Computed values

When La12Cr5C15 [P-62m] is calculated with r2SCAN, the avg. Bader vol. (La) is 21.8 Å^3, the avg. Bader vol. (Cr) is 14.6 Å^3 and the avg. Bader vol. (C) is 15.7 Å^3. We ran r2SCAN+U+rVV10 on TlMnH2Cl8 [C2/m] and found that its avg. Bader vol. (Tl) is 17.7 Å^3, its avg. Bader vol. (Mn) is 9.5 Å^3, its avg. Bader vol. (H) is 2.9 Å^3 and its avg. Bader vol. (Cl) is 30.0 Å^3. We ran r2SCAN+rVV10 on Gd2O2BrCl [P4mm, tetragonal] and found that its avg. Bader vol. (Gd) is 15.2 Å^3, its avg. Bader vol. (O) is 12.0 Å^3, its avg. Bader vol. (Br) is 30.1 Å^3 and its avg. Bader vol. (Cl) is 25.9 Å^3. When Ba11Sb10 [Immm] is calculated with r2SCAN+rVV10, the avg. Bader vol. (Ba) is 30.7 Å^3 and the avg. Bader vol. (Sb) is 48.7 Å^3. We ran r2SCAN on La2Au3 [R-3m] and found that its avg. Bader vol. (La) is 23.3 Å^3 and its avg. Bader vol. (Au) is 29.1 Å^3. We ran r2SCAN on NbV6Mo12 [P-1] and found that its avg. Bader vol. (Nb) is 15.1 Å^3, its avg. Bader vol. (V) is 11.2 Å^3 and its avg. Bader vol. (Mo) is 16.8 Å^3. We ran r2SCAN+rVV10 on In2Bi [I4/mmm, tetragonal] and found that its avg. Bader vol. (In) is 26.1 Å^3 and its avg. Bader vol. (Bi) is 31.9 Å^3. We ran r2SCAN+U on SrFeSbO5 [C2/c, monoclinic] and found that its avg. Bader vol. (Sr) is 16.9 Å^3, its avg. Bader vol. (Fe) is 9.8 Å^3, its avg. Bader vol. (Sb) is 8.8 Å^3 and its avg. Bader vol. (O) is 14.9 Å^3.